Simulation summary

With r²SCAN, we obtain for B2 LuMg [Pm-3m] an average Bader charge of Lu of 0.54 e and an average Bader charge of Mg of -0.54 e.

Calculations on rhombohedral Cs2Gd7SiCl18 [R-3] with r2SCAN+rVV10 yield an average Bader charge of Cs of 0.90 e, an average Bader charge of Gd of 1.94 e, an average Bader charge of Si of -1.94 e and an average Bader charge of Cl of -0.75 e.

Calculations on monoclinic lanthanum yttrium phosphide La5YP6 [C2/m] with r2SCAN+rVV10 yield an average Bader charge of La of 1.71 e, an average Bader charge of Y of 1.88 e and an average Bader charge of P of -1.74 e.

Calculations on hexagonal La-Mg-Pd compound LaMg3Pd2 [P6/mmm] with r²SCAN yield an average Bader charge of La of 1.27 e, an average Bader charge of Mg of 1.29 e and an average Bader charge of Pd of -2.57 e.

With r2SCAN+rVV10, we obtain for orthorhombic indium aluminum fluoride In2AlF5 [Cmcm] an average Bader charge of In of 0.92 e, an average Bader charge of Al of 2.63 e and an average Bader charge of F of -0.89 e.

Calculations on cubic copper cobalt tin sulfide Cu6CoSnS8 [F-43m] with r²SCAN yield an average Bader charge of Cu of 0.62 e, an average Bader charge of Co of 0.90 e, an average Bader charge of Sn of 1.56 e and an average Bader charge of S of -0.77 e.

Calculations on monoclinic Ag-In-Sn compound Ag8In2Sn [C2/m] with r²SCAN yield an average Bader charge of Ag of -0.12 e, an average Bader charge of In of 0.35 e and an average Bader charge of Sn of 0.25 e.

Calculations on orthorhombic Sc-Zn compound Sc2Zn [Pnma] with r²SCAN yield an average Bader charge of Sc of 1.27 e and an average Bader charge of Zn of -2.54 e.

With r²SCAN, we obtain for cubic Ca-Mg-Zn-Al compound CaMgZnAl [F-43m] an average Bader charge of Ca of 1.23 e, an average Bader charge of Mg of 1.47 e, an average Bader charge of Zn of -1.13 e and an average Bader charge of Al of -1.56 e.

With r2SCAN+rVV10, we obtain for monoclinic C8H9NS [P2_1/c] an average Bader charge of C of 0.00 e, an average Bader charge of H of 0.14 e, an average Bader charge of N of -1.28 e and an average Bader charge of S of -0.02 e.

With r²SCAN, we obtain for orthorhombic Hf-Zr-Pd compound Hf2ZrPd3 [Cmmm] an average Bader charge of Hf of 1.62 e, an average Bader charge of Zr of 1.43 e and an average Bader charge of Pd of -1.56 e.

Calculations on monoclinic gallium chromium fluoride GaCrF4 [C2/c] with r2SCAN+U yield an average Bader charge of Ga of 0.91 e, an average Bader charge of Cr of 2.08 e and an average Bader charge of F of -0.75 e.

With r²SCAN, we obtain for cubic Ti6In2CO [Fm-3m] an average Bader charge of Ti of 1.16 e, an average Bader charge of In of -1.52 e, an average Bader charge of C of -2.34 e and an average Bader charge of O of -1.55 e.

With r2SCAN+rVV10, we obtain for orthorhombic rubidium potassium silver bromide RbK2AgBr4 [Cmcm] an average Bader charge of Rb of 0.86 e, an average Bader charge of K of 0.83 e, an average Bader charge of Ag of 0.43 e and an average Bader charge of Br of -0.74 e.

With r2SCAN+rVV10, we obtain for triclinic HgAtF [P-1] an average Bader charge of Hg of 0.80 e, an average Bader charge of At of -0.09 e and an average Bader charge of F of -0.71 e.

With r²SCAN, we obtain for orthorhombic Au-Zn compound AuZn2 [Pnma] an average Bader charge of Au of -0.86 e and an average Bader charge of Zn of 0.43 e.

With r²SCAN, we obtain for orthorhombic Zr-Ta-Ga compound ZrTaGa [Ima2] an average Bader charge of Zr of 1.23 e, an average Bader charge of Ta of 0.06 e and an average Bader charge of Ga of -1.30 e.

With r²SCAN, we obtain for orthorhombic Li2MnPoO6 [Pnn2] an average Bader charge of Li of 0.91 e, an average Bader charge of Mn of 2.01 e, an average Bader charge of Po of 2.96 e and an average Bader charge of O of -1.13 e.

Calculations on monoclinic V2O2F3 [Cc] with r2SCAN+U yield an average Bader charge of V of 2.17 e, an average Bader charge of O of -1.10 e and an average Bader charge of F of -0.71 e.

With r2SCAN+rVV10, we obtain for Cu2At3 [Imm2] an average Bader charge of Cu of 0.31 e and an average Bader charge of At of -0.20 e.

With r²SCAN, we obtain for Ce4Pd10In21 [C2/m] an average Bader charge of Ce of 1.39 e, an average Bader charge of Pd of -0.93 e and an average Bader charge of In of 0.18 e.

With r²SCAN, we obtain for orthorhombic sodium aluminum oxide Na5AlO4 [Pmmn] an average Bader charge of Na of 0.84 e, an average Bader charge of Al of 2.53 e and an average Bader charge of O of -1.68 e.

Calculations on tetragonal Pt-Ag-Sn compound Pt6AgSn [P4/mmm] with r²SCAN yield an average Bader charge of Pt of -0.27 e, an average Bader charge of Ag of 0.33 e and an average Bader charge of Sn of 1.30 e.

With r²SCAN, we obtain for Nb5Zn [Cmmm] an average Bader charge of Nb of 0.15 e and an average Bader charge of Zn of -0.73 e.